First-principles data

Compound, Symmetry, Functional, Result
Ti₃Ir₂Au₃, "P6̄2m, hexagonal", DFT-r2SCAN, elastic constant (C11) 294 GPa; elastic constant (C12) 152 GPa; elastic constant (C13) 121 GPa; elastic constant (C33) 297 GPa; elastic constant (C44) 66.4 GPa
ZnPd2AuO6, Cmmm, DFT-r2SCAN, elastic constant (C44) 0.9 GPa; elastic constant (C55) 60.0 GPa; elastic constant (C66) 101 GPa
C2H18N8O8P2, P-1, r2SCAN+rVV10, elastic constant (C45) 0.2 GPa; elastic constant (C46) -0.9 GPa; elastic constant (C56) 1.7 GPa
Ti₄Rh₃Pt₂, "C2/m, monoclinic", DFT-r2SCAN, elastic constant (C46) 18.7 GPa